{"formula": "ZnSnO3", "sg": "C2/m", "case": "(001) surface, 18.0 Å film", "xc": "HSE06@PBE", "EA [eV]": 6.3}